Computed values

ordered HfTe1.5Se0.5 [Cm, No. 8]
functional: MS1
remark: doubtful: it includes the strain energy of another functional's geometry
energy of mixing ΔE_mix (reference states: HfSe2 and HfTe2, both in space group P-3m1): 3.537 meV per atom